* NiBiO₄ (nickel bismuth oxide) (I4₁md), (110) face, t_film = 7.1 Å: HISS (remark: doubtful: this k-mesh is coarse for a metal) ionization energy 8.51 eV
* N2 O1 Sn1 Ti4 (P-6m2): r²SCAN+SOC average DOS within approximately ±0.4 eV of the Fermi level 0.514 states/eV per atom
* Sr₂Mn₂O₅ (strontium manganese oxide) (Pbam), Ti-on-Mn substitution (TiMn), 1/8 substitution: PBEsol (remark: not the ground state) substitution energy -3.69 eV
* BaTa₆O₁₆ (barium tantalum oxide) (Amm2), P-on-O substitution (PO) (site 10 of 10), P doping level: 6.25%: LDA calculated E_LUMO − E_HOMO 0.255 eV